Simulation summary

r2SCAN+rVV10 gives antipolar orthorhombic (Pbca) Hf0.5Zr0.5O2 with Zn on 6.25% of the cation sites and W on 6.25% of the cation sites (stress-free, one quasi-random Hf14Zr14Zn2W2O64 cell) an ECN of W of 6.6, a mean bond distance of W to its bonded neighbours of 1.979 Å, an ECN of O of 3.3 and a mean bond distance of O to its bonded neighbours of 2.118 Å.
r2SCAN+rVV10 gives Mg,W co-doped antipolar orthorhombic Pbca Hf₀.₅Zr₀.₅O₂ with 6.25% Mg and 6.25% W on the cation sites (stress-free, Hf₁₄Zr₁₄Mg₂W₂O₆₄ SQS supercell, one configuration) an ECN of W of 6.6, a mean bond distance of W to its bonded neighbours of 1.980 Å, an ECN of O of 3.3 and a mean bond distance of O to its bonded neighbours of 2.119 Å.